Computed values

When the etch step Cl2(g) → 2 Cl (each on 1 Ti) (Cl2 breaking its Cl-Cl bond) on bare C54-TiSi2(001) (1.57 nm² slab cell) is calculated with RPBE//r2SCAN+rVV10 (remark: not checked against measurements; the surface is metastable, as it has a lower form), the reaction energy with the separated reactants as the zero of energy is -4.98 eV.

We ran RPBE//rev-vdW-DF2 on the reaction Mo(NH3)Cl* → Mo(NH2)Cl* + H* on Mo/N-terminated β-Mo2N(001) (remark: this method puts whole depositions too far uphill; the program warned about an electronic state) and found that its reaction energy for separately adsorbed reactants and products is -0.79 eV.